Calculated properties

* MgPb₂SnTe₄ (space group P2/m), neutral Li interstitial, vs. pure elements, 32 atoms/cell: r²SCAN+SOC (remark: doubtful: it includes the strain energy of another functional's geometry) formation energy -0.4 eV